{"compound": "bare Co(0001)", "system": "surface Co atom (bonded to H and 9 Co, and to C of the adsorbate; level with the adsorbate-free surface's top heavy atom) beside the adsorbed product of the step NMe2* → MeN=CH2* + H* (earlier: NMe2 is adsorbed alone), coverage 1.19 per nm²", "method": "RPBE ΔSCF on r2SCAN+rVV10 geometries", "remark": "its lab check passed, but had no case like this; its calibration, in a metal, may not carry over; the product may have lower forms; about the mean of a spin-split line", "core-level Co 2p3/2 binding energy (from the Fermi level, calibrated to one measured line) [eV]": 778.21}
{"compound": "single-layer WSe2", "system": "one impact of a neutral 25 eV Ar atom, incidence angle 0°, b = 1.12 Å from the topmost Se and b = 1.16 Å from W 1.7 Å below the top, T_slab = 0 K, depth below the uppermost host atom, negative above", "method": "r2SCAN molecular dynamics", "remark": "one trajectory, not a mean", "gain in potential energy (at 1.2 fs) [eV]": -0.02, "gain in potential energy (at 7.1 fs) [eV]": 0.07, "gain in potential energy (at 13 fs) [eV]": 0.83, "gain in potential energy (at 19.2 fs) [eV]": 4.39, "gain in potential energy (at 26.4 fs) [eV]": 12.19, "gain in potential energy (at 39.6 fs) [eV]": 14.66}